First-principles data

[ωB97M-V//ωB97X-D3(BJ)] product complex of the gas-phase reaction CH3C(O)OH + Si(OH)3(Si(OH)3) → SiH(OH)3 + Si(OH)3(OC(O)(CH3)), singlet; second reactant: a molecular model of an oxygen vacancy, which is an Si-Si bond; surface modeled: silica (remark: not checked against measurements): relative enthalpy ΔH at 298 K (isolated reactants taken as zero) = -182.7 kJ mol⁻¹
[PW6B95-D3(BJ)//ωB97X-D3(BJ)] the product complex of the gas-phase abstraction WH2Cp2 + Cl → WHCp2 + HCl, doublet (remark: not checked against measurements; strong spin-orbit coupling is left out): relative enthalpy ΔH at 298 K (isolated reactants taken as zero) = -157.1 kJ mol⁻¹
[PW6B95-D3(BJ)//ωB97X-D3(BJ)] the product complex of the gas-phase ligand exchange SiCl4 + AlI3 → SiCl3I + AlClI2, singlet (remark: not checked against measurements): relative enthalpy ΔH at 298 K (isolated reactants taken as zero) = -26.3 kJ mol⁻¹
[ωB97M-V//ωB97X-D3(BJ)] intermediate of the gas-phase abstraction RuCl2(CO)3 + H → RuCl(CO)3 + HCl, doublet, with both the old and the new bonds, off the path (remark: not checked against measurements): relative enthalpy ΔH at 298 K (isolated reactants taken as zero) = -179.1 kJ mol⁻¹
[PW6B95-D3(BJ)//ωB97X-D3(BJ)] reaction intermediate (RhCl(CO)2 + SiF2 → Rh(SiClF2)(CO)2, insertion, gas phase), spin singlet, original and newly formed bonds coexisting (remark: not checked against measurements): relative enthalpy ΔH at 298 K (isolated reactants taken as zero) = -211.8 kJ mol⁻¹
[PBE0-D3(BJ)//ωB97X-D3(BJ) (ωB97X-V for some structures)] post-reaction complex of the ligand exchange WCl5 + AlH3 → WHCl4 + AlH2Cl in the gas phase, doublet spin state (remark: not checked against measurements; strong spin-orbit coupling is left out): relative enthalpy ΔH at 298 K (isolated reactants taken as zero) = -231.5 kJ mol⁻¹
[PBE0-D3(BJ)//ωB97X-D3(BJ)] precursor complex in the gas-phase ligand metathesis of GaF3 with Zn(C2H5)2 giving Ga(C2H5)F2 and Zn(C2H5)F, total electron spin 0 (remark: not checked against measurements): relative enthalpy ΔH at 298 K (isolated reactants taken as zero) = -46.7 kJ mol⁻¹
[PBE0-D3(BJ)//ωB97X-D3(BJ) (ωB97X-V for some structures)] the reactant complex of the gas-phase oxidative addition Ru(C6H6) + NH3 → RuH(C6H6)(NH2), triplet (remark: not checked against measurements): relative enthalpy ΔH at 298 K (isolated reactants taken as zero) = -95.1 kJ mol⁻¹
[r2SCAN-D4//ωB97X-D3(BJ)] intermediate of the gas-phase reaction Al(CH3CH(CH3)O)(CH3)2 + Si(NH2)(OSiH3)3 → Al(CH3)2(NH2) + Si(OSiH3)3(OCH(CH3)2), singlet, with both the old and the new bonds; second reactant: a molecular model of an amino group on oxide; surface modeled: silicon oxynitride (remark: not checked against measurements): relative enthalpy ΔH at 298 K (isolated reactants taken as zero) = -109.6 kJ mol⁻¹
[ωB97M-V//ωB97X-D3(BJ)] MoO2Cl2···CH3 pre-reaction complex for gas-phase abstraction leading to MoO2Cl + CH3Cl, doublet spin state (remark: not checked against measurements): relative enthalpy ΔH at 298 K (isolated reactants taken as zero) = -7.6 kJ mol⁻¹
[PW6B95-D3(BJ)//ωB97X-D3(BJ)] entrance-channel complex of the gas-phase HfCl4 + Si(OOH)(OSiH3)3 → Hf(OOSi(OSiH3)3)Cl3 + HCl reaction, singlet; second reactant: a molecular model of a hydroperoxide; surface modeled: silica (remark: not checked against measurements): relative enthalpy ΔH at 298 K (isolated reactants taken as zero) = -89.4 kJ mol⁻¹
[ωB97M-V//ωB97X-D3(BJ)] precursor complex in the gas-phase ligand metathesis of ScCl3 with Zn(C2H5)2 giving Sc(C2H5)Cl2 and Zn(C2H5)Cl, total electron spin 0 (remark: not checked against measurements): relative enthalpy ΔH at 298 K (isolated reactants taken as zero) = -119.0 kJ mol⁻¹
[r2SCAN-D4//ωB97X-D3(BJ)] an intermediate of the gas-phase ligand exchange RhCp(CO)2 + Al(CH3)3 → Rh(CH3)(CO)2 + Al(CH3)2Cp, singlet, with both the old and the new bonds, off the path (remark: not checked against measurements): relative enthalpy ΔH at 298 K (isolated reactants taken as zero) = 11.9 kJ mol⁻¹
[ωB97M-V//ωB97X-D3(BJ)] the reactant complex of the gas-phase ligand exchange PtCl2(CO)2 + BH3 → PtHCl(CO)2 + BH2Cl, singlet (remark: not checked against measurements): relative enthalpy ΔH at 298 K (isolated reactants taken as zero) = -37.4 kJ mol⁻¹
[PW6B95-D3(BJ)//ωB97X-D3(BJ)] the reactant complex of the gas-phase oxidative addition Ru(dmbd)(CO)2 + SiH2Cl2 → RuH(SiHCl2)(dmbd)(CO)2, singlet; dmbd: 2,3-dimethylbutadiene (remark: not checked against measurements): relative enthalpy ΔH at 298 K (isolated reactants taken as zero) = -53.3 kJ mol⁻¹
[r2SCAN-D4//ωB97X-D3(BJ)] post-reaction complex of the ligand exchange MoBr4 + AlH(CH3)2 → MoHBr3 + Al(CH3)2Br in the gas phase, spin triplet (remark: not checked against measurements): relative enthalpy ΔH at 298 K (isolated reactants taken as zero) = -119.3 kJ mol⁻¹
[r2SCAN-D4//ωB97X-D3(BJ)] an intermediate of the gas-phase ligand exchange Ni(CH2CHCH2)2 + AlH3 → NiH(CH2CHCH2) + AlH2(CH2CHCH2), singlet, with both the old and the new bonds (remark: not checked against measurements): relative enthalpy ΔH at 298 K (isolated reactants taken as zero) = -107.5 kJ mol⁻¹
[ωB97M-V//ωB97X-D3(BJ)] reactant complex of the gas-phase oxidative addition Ir(MeCp) + CH3OH → IrH(CH3O)(MeCp), spin triplet (remark: not checked against measurements; strong spin-orbit coupling is left out): relative enthalpy ΔH at 298 K (isolated reactants taken as zero) = -103.7 kJ mol⁻¹
[PBE0-D3(BJ)//ωB97X-D3(BJ)] product complex of the gas-phase protolysis Rh(C2H4)2(acac) + CH3OH → Rh(C2H4)2(CH3O) + Hacac, singlet; Hacac: acetylacetone (enol), acac: acetylacetonate (remark: not checked against measurements): relative enthalpy ΔH at 298 K (isolated reactants taken as zero) = 55.0 kJ mol⁻¹
[r2SCAN-D4//ωB97X-D3(BJ)] gas-phase encounter complex of MoCl5 and Si(NH2)(OSiH3)3 leading to Mo(NH2)Cl4 and SiCl(OSiH3)3, doublet; second reactant: a molecular model of an amino group on oxide; surface modeled: silicon oxynitride (remark: not checked against measurements): relative enthalpy ΔH at 298 K (isolated reactants taken as zero) = -95.5 kJ mol⁻¹
[PBE0-D3(BJ)//ωB97X-D3(BJ)] reactant complex of the gas-phase addition Nb((CH3)3CN)(N(CH3)2)3 + HCl → Nb((CH3)3CNH)(N(CH3)2)3Cl, total electron spin 0 (remark: not checked against measurements): relative enthalpy ΔH at 298 K (isolated reactants taken as zero) = -39.9 kJ mol⁻¹
[PBE0-D3(BJ)//ωB97X-D3(BJ)] product complex of the gas-phase reaction WCl5 + Si(OCH3)(OSiH3)3 → W(OSi(OSiH3)3)Cl4 + CH3Cl, doublet; second reactant: a molecular model of a methoxy group; surface modeled: silica (remark: not checked against measurements; strong spin-orbit coupling is left out): relative enthalpy ΔH at 298 K (isolated reactants taken as zero) = -105.2 kJ mol⁻¹
[PBE0-D3(BJ)//ωB97X-D3(BJ)] precursor complex in the gas-phase ligand metathesis of RhF6 with Si2H6 giving RhHF5 and SiH3SiH2F, quartet spin state (remark: not checked against measurements): relative enthalpy ΔH at 298 K (isolated reactants taken as zero) = -212.5 kJ mol⁻¹
[ωB97M-V//ωB97X-D3(BJ)] intermediate species in the vapor-phase ligand exchange of ZnCl2 with AlH(CH3)2 producing ZnHCl and Al(CH3)2Cl, spin singlet, original and newly formed bonds coexisting (remark: not checked against measurements): relative enthalpy ΔH at 298 K (isolated reactants taken as zero) = -130.4 kJ mol⁻¹
[r2SCAN-D4//ωB97X-D3(BJ)] the reactant complex of the gas-phase oxygen transfer PtCl2(CO) + N2O → PtOCl2(CO) + N2, singlet (remark: not checked against measurements; strong spin-orbit coupling is left out): relative enthalpy ΔH at 298 K (isolated reactants taken as zero) = -54.7 kJ mol⁻¹
[PBE0-D3(BJ)//ωB97X-D3(BJ)] the reactant complex of the gas-phase silylation Cu(iPr-amd) + SiH4 → Cu(SiH3) + HiPr-amd, singlet; HiPr-amd: N,N'-diisopropylacetamidine, iPr-amd: N,N'-diisopropylacetamidinate (remark: not checked against measurements): relative enthalpy ΔH at 298 K (isolated reactants taken as zero) = -101.4 kJ mol⁻¹
[ωB97M-V//ωB97X-D3(BJ)] reactant complex of the gas-phase insertion TiCpCl3 + SiH2 → Ti(SiH2Cl)CpCl2, total electron spin 0 (remark: not checked against measurements): relative enthalpy ΔH at 298 K (isolated reactants taken as zero) = -81.8 kJ mol⁻¹
[PBE0-D3(BJ)//ωB97X-D3(BJ)] precursor complex in the gas-phase formation of Si(OH)(OSiH3)2(OSiCl2(CH2CH2CH3)) and HCl from SiCl3(CH2CH2CH3) and Si(OH)2(OSiH3)2, singlet; second reactant: a molecular model of a geminal silanol; surface modeled: silica (remark: not checked against measurements): relative enthalpy ΔH at 298 K (isolated reactants taken as zero) = -26.6 kJ mol⁻¹
[ωB97M-V//ωB97X-D3(BJ)] the reactant complex of the gas-phase protolysis Ir(MeCp)(cod) + CH3OH → Ir(CH3O)(cod) + MeCpH, singlet; MeCpH: 1-methylcyclopentadiene, cod: 1,5-cyclooctadiene (remark: not checked against measurements): relative enthalpy ΔH at 298 K (isolated reactants taken as zero) = -29.4 kJ mol⁻¹
[r2SCAN-D4//ωB97X-D3(BJ)] product complex of the gas-phase protolysis Ir(C2H4)2Cp + CH3OH → Ir(C2H4)2(CH3O) + CpH, total electron spin 0 (remark: not checked against measurements): relative enthalpy ΔH at 298 K (isolated reactants taken as zero) = 59.7 kJ mol⁻¹
[r2SCAN-D4//ωB97X-D3(BJ)] the reactant complex of the gas-phase protolysis MoCl5 + HCOOH → Mo(HCOO)Cl4 + HCl, doublet (remark: not checked against measurements): relative enthalpy ΔH at 298 K (isolated reactants taken as zero) = -74.7 kJ mol⁻¹
[PBE0-D3(BJ)//ωB97X-D3(BJ)] the reactant complex of the gas-phase ligand exchange Si(CH3)3(N(CH3)2) + Zn(C2H5)2 → Si(CH2CH3)(CH3)2(N(CH3)2) + Zn(C2H5)(CH3), singlet (remark: not checked against measurements): relative enthalpy ΔH at 298 K (isolated reactants taken as zero) = -35.6 kJ mol⁻¹